Task: estimate the LDA (VWN) result for Al2AgZr (P4/mmm, no. 123).
Answer: density of states within about 0.2 eV of the Fermi level 0.394 states/eV per atom and mean Fermi velocity 5.721 10⁵ m/s

Q: What does DFT-PBEsol give for AlTe (Fm-3m, no. 225) (+1.5% uniaxial deformation along [001])?
A: The density of states within about 0.2 eV of the Fermi level is 0.438 states/eV per atom, the mean Fermi velocity is 9.870 10⁵ m/s, the energy relative to the unstrained cell is 1.442 meV/atom and the uniaxial stress, positive in tension is 1.449 GPa.

Task: estimate the DFT (LDA) result for Sc4PSe3 (Pm-3m, no. 221) (ε_biax = +2% in the (111) plane, all other strains zero).
Answer: density of states within about 0.2 eV of the Fermi level 0.486 states/eV per atom, energy relative to the unstrained cell 10.94 meV/atom and mean in-plane stress, positive in tension 4.416 GPa

Task: estimate the r2SCAN+rVV10 result for Ni2PdCo (P4/mmm, no. 123).
Answer: density of states within about 0.2 eV of the Fermi level 1.036 states/eV per atom, mean Fermi velocity 3.232 10⁵ m/s, spin polarisation near the Fermi level -72.69 % and largest spin moment on one atom 2.122 μB